Calculations on the Cu<sub>Ni</sub> defect (site 1 of 5) in MoMnNi<sub>14</sub> intermetallic (space group P4/mmm, tetragonal) (1-in-28 replacement) with r2SCAN yield a substitution energy E<sub>sub</sub> of -0.06 eV.
With PBEsol, we obtain for Zr substituting for Nb in NbIr (space group P4/mmm) (1 in 16) a substitution energy E<sub>sub</sub> of -0.31 eV.